With PBEsol ΔSCF on r2SCAN+rVV10 geometries, we obtain for a C atom (in C16H41HfN4; bonded to 2 H, N and C; one of 8 alike) of reacted Hf(NEt2)4 (turned into C16H41HfN4 (with H from the slab, on O)) on (101)-oriented α-cristobalite SiO2 with a single-silanol surface concentration of 4.9 × 10¹⁴ cm⁻² (adsorption density 0.61 nm⁻²) (remark: not checked against measurements; other products may be lower) a core-level C 1s binding-energy shift (relative to C bonded to 2 H, N and C in gaseous Hf(NEt2)4, a mean over 8 such atoms) of -0.31 eV.
With r2SCAN ΔSCF on r2SCAN+rVV10 geometries, we obtain for a C atom (in a molecule with no bond to the surface; bonded to 2 F and 2 C; one of 4 alike) of intact adsorbed octafluorocyclobutane on pristine am-InGaZnO4 surface (adsorption density 0.86 nm⁻²) (remark: not checked against measurements; one small patch, and a learned potential made the glass) a core-level C 1s binding-energy shift (relative to C bonded to 2 F and 2 C in gaseous C4F8) of -0.71 eV, an initial-state part of the C 1s shift (relative to C bonded to 2 F and 2 C in gaseous C4F8) of 0.36 eV and a final-state (screening) part of the C 1s shift (relative to C bonded to 2 F and 2 C in gaseous C4F8) of -1.07 eV.
With r2SCAN ΔSCF on r2SCAN+rVV10 geometries, we obtain for a C atom (bonded to 3 H and Al) of intact adsorbed AlMe2(OiPr) on bare β-Si3N4 (0001) surface (adsorption density 0.67 nm⁻²) (remark: not checked against measurements; the surface is metastable, as it has a lower form; at best metastable, as a reacted form is lower) a core-level C 1s binding-energy shift (relative to C bonded to 3 H and Al in gaseous AlMe2(OiPr), 1.95 Å from its heavy neighbour) of 0.66 eV, an initial-state part of the C 1s shift (relative to C bonded to 3 H and Al in gaseous AlMe2(OiPr), 1.95 Å from its heavy neighbour) of 1.67 eV and a final-state (screening) part of the C 1s shift (relative to C bonded to 3 H and Al in gaseous AlMe2(OiPr), 1.95 Å from its heavy neighbour) of -1.01 eV.
Calculations on a C atom (bonded to 3 H and N; one of 8 alike) of intact adsorbed Ti(NMe2)4 on clean GaN(10-10) (adsorption density 1.01 nm⁻²) with r2SCAN ΔSCF on r2SCAN+rVV10 geometries (remark: not checked against measurements; partly dissociated, with a bond stretched by over 18%) yield a C 1s binding energy shift with respect to C bonded to 3 H and N in gaseous tetrakis(dimethylamido)titanium, average of 8 such atoms of -0.19 eV, an initial-state part of the C 1s shift (relative to C bonded to 3 H and N in gaseous Ti(NMe2)4, a mean over 8 such atoms) of 1.22 eV and a final-state (screening) part of the C 1s shift (relative to C bonded to 3 H and N in gaseous Ti(NMe2)4, a mean over 8 such atoms) of -1.41 eV.
With RPBE ΔSCF on r2SCAN+rVV10 geometries, we obtain for a C atom (in CH3; bonded to 3 H, and to Ru of the surface) of reacted Hf(MeCp)2Me(OMe) (split into C13H17HfO (on O) and CH3 (on Ru)) on Ru(0001) surface with a 1/4 ML p(2×2) oxygen adlayer in hcp hollow sites (adsorption density 0.57 nm⁻²) (remark: not checked against measurements; other products may be lower) a core-level C 1s binding-energy shift (relative to C bonded to 3 H and Hf in gaseous Hf(MeCp)2Me(OMe), after adding the adsorbate-free surface's work function) of -0.47 eV.
With RPBE ΔSCF on r2SCAN+rVV10 geometries, we obtain for a C atom (bonded to H, 2 C and Pt, and to Co of the surface; one of 2 alike) of intact adsorbed Pt(MeCp)Me3 on pristine Co(0001) (adsorption density 1.19 nm⁻²) (remark: not checked against measurements; at best metastable, as a reacted form is lower) a core-level C 1s binding-energy shift (relative to C bonded to H, 2 C and Pt in gaseous Pt(MeCp)Me3, a mean over 2 such atoms, after adding the adsorbate-free surface's work function) of -0.75 eV.
With HSE06 ΔSCF on r2SCAN+rVV10 geometries, we obtain for a C atom (bonded to H and 2 O) of intact adsorbed HCOOH on bare Cu2O(111) (coverage 0.81 per nm²) (remark: not checked against measurements; another termination may be more stable; the surface is metastable, as it has a lower form; partly dissociated, with a bond stretched by over 18%; includes a rearrangement of the slab; less sure, as electrons probably drifted into a level that the hole pulls down) a ΔBE(C 1s) vs. C bonded to H and 2 O in HCOOH(g) of -2.22 eV.
Calculations on a C atom (bonded to 2 H and C, and to Zn of the surface) of intact adsorbed C2H4 on hydroxylated wurtzite ZnO(0001), with 5.6 bridging OH per nm² (coverage 0.92 per nm²) with r2SCAN ΔSCF on r2SCAN+rVV10 geometries (remark: not checked against measurements; the slab has an unscreened polarization field; a bond of the surface opens) yield a ΔE_B(C 1s) relative to C coordinated by 2 H and one C in C2H4 gas of -4.28 eV, a ΔBE_initial-state(C 1s) vs. C bonded to 2 H and C in C2H4(g) of -2.13 eV and a core-hole screening contribution to the C 1s binding energy shift with respect to C bound to 2 H and another C in gaseous C2H4 of -2.15 eV.
Calculations on a C atom (bonded to H, 2 C and O) of intact adsorbed iPrOH on pristine Ta(110) (adsorption density 0.81 nm⁻²) with r2SCAN ΔSCF on r2SCAN+rVV10 geometries (remark: not checked against measurements; at best metastable, as a reacted form is lower) yield a core-level C 1s binding-energy shift (relative to C bonded to H, O and 2 C in gaseous iPrOH, after adding the adsorbate-free surface's work function) of -0.69 eV, an initial-state part of the C 1s shift (relative to C bonded to H, O and 2 C in gaseous iPrOH, after adding the adsorbate-free surface's work function) of 2.11 eV and a final-state (screening) part of the C 1s shift (relative to C bonded to H, O and 2 C in gaseous iPrOH, after adding the adsorbate-free surface's work function) of -2.80 eV.
Calculations on a C atom (bonded to 3 H and N; one of 6 alike) of intact adsorbed ZrCp(NMe2)3 on amorphous HfO2 with 6.7 OH groups/nm² (adsorption density 0.84 nm⁻²) with PBEsol ΔSCF on r2SCAN+rVV10 geometries (remark: not checked against measurements; one small patch, and a learned potential made the glass; a bond of the surface opens) yield a C 1s binding energy shift with respect to C bound to 3 H and one N in gas-phase CpZr(NMe2)3 of -0.80 eV.
With RPBE ΔSCF on r2SCAN+rVV10 geometries, we obtain for a C atom (in CO; bonded to O, and to Ru of the surface; one of 2 alike) of reacted dicobalt hexacarbonyl tert-butylacetylene (split into C10H9Co2O4 (on Al and Ru), 2 × CO (on Ru) and H (on Ru)) on clean RuAl(110) (adsorption density 1.00 nm⁻²) (remark: not checked against measurements; other products may be lower) a core-level C 1s binding-energy shift (relative to C bonded to O and Co in gaseous CCTBA, a mean over 6 such atoms, after adding the adsorbate-free surface's work function) of -2.74 eV.
With PBEsol ΔSCF on r2SCAN+rVV10 geometries, we obtain for a C atom (bonded to 3 H and C) of intact adsorbed EtSH on bare β-Ga2O3(010) (coverage 0.73 per nm²) (remark: not checked against measurements; the surface is metastable, as it has a lower form; at best metastable, as a reacted form is lower) a C 1s binding energy shift relative to C bonded to 3 H and C in gas-phase ethanethiol of -0.05 eV.